Simulation summary

Calculations on a surface Ta atom (bonded to 5 N, and to 2 C of the adsorbate; 0.6 Å below the adsorbate-free surface's top heavy atom; one of 2 alike) beside intact adsorbed benzene on clean, distorted cubic TaN(100) surface (surface coverage 0.65 nm⁻²) with r2SCAN ΔSCF on r2SCAN+rVV10 geometries (remark: its lab check passed, but had no case like this; the thin slab distorts; the surface is metastable, as it has a lower form; the slab is probably too thin, so it may be 0.4 eV off) yield a core-level Ta 4f7/2 binding-energy shift (relative to the substrate's own line) of -0.10 eV, an initial-state part of the Ta 4f7/2 shift (relative to the substrate's own line) of -0.16 eV and a final-state (screening) part of the Ta 4f7/2 shift (relative to the substrate's own line) of 0.06 eV.

Calculations on a Ta atom (in C6H18N3Ta; bonded to 3 N, and to 2 O of the surface) of the adsorbed product of the step O-H* + O-Ta(NMe2)4* → (O)2Ta(NMe2)3* + HNMe2 (earlier: Ta(NMe2)5 binds at O-H and loses NMe2 as HNMe2) on amorphous InGaZnO4 with 6.9 OH per nm² (coverage 0.86 per nm²) with r2SCAN ΔSCF on r2SCAN+rVV10 geometries (remark: not checked against measurements; one small patch, and a learned potential made the glass; the surface is metastable, as it has a lower form; the product may have lower forms; less sure for a transition metal in a compound) yield a core-level Ta 4f7/2 binding-energy shift (relative to Ta bonded to 5 N in gaseous Ta(NMe2)5) of 0.95 eV, an initial-state part of the Ta 4f7/2 shift (relative to Ta bonded to 5 N in gaseous Ta(NMe2)5) of 1.65 eV and a final-state (screening) part of the Ta 4f7/2 shift (relative to Ta bonded to 5 N in gaseous Ta(NMe2)5) of -0.70 eV.

Calculations on a Ta atom (in C8H20N2OTa; bonded to 2 N and O, and to O of the surface) of the adsorbed product of the step O-Ta(NtBu)(NEt2)2* + H2O → O-Ta(NtBu)(NEt2)(OH)* + HNEt2 (earlier: Ta(NtBu)(NEt2)3 binds at O-H and loses NEt2 as HNEt2) on amorphous Ta2O5 with 4.7 OH per nm² (coverage 0.79 per nm²) with HSE06 ΔSCF on r2SCAN+rVV10 geometries (remark: not checked against measurements; one small patch, and a learned potential made the glass; the surface is metastable, as it has a lower form; the product may have lower forms; less sure for a transition metal in a compound) yield a core-level Ta 4f7/2 binding-energy shift (relative to Ta bonded to 4 N in gaseous Ta(NtBu)(NEt2)3) of 0.74 eV.

With r2SCAN ΔSCF on r2SCAN+rVV10 geometries, we obtain for a Ta atom (in C8H24N4Ta; bonded to 4 N, and to 2 O of the surface) of the adsorbed product of the step O-H* + Ta(NMe2)5 → O-Ta(NMe2)4* + HNMe2 on OH-terminated amorphous HfO2 (6.7 OH nm⁻²) (surface coverage 0.84 nm⁻²) (remark: not checked against measurements; one small patch, and a learned potential made the glass; the product may have lower forms; less sure for a transition metal in a compound) a core-level Ta 4f7/2 binding-energy shift (relative to Ta bonded to 5 N in gaseous Ta(NMe2)5) of 0.43 eV, an initial-state part of the Ta 4f7/2 shift (relative to Ta bonded to 5 N in gaseous Ta(NMe2)5) of 1.21 eV and a final-state (screening) part of the Ta 4f7/2 shift (relative to Ta bonded to 5 N in gaseous Ta(NMe2)5) of -0.78 eV.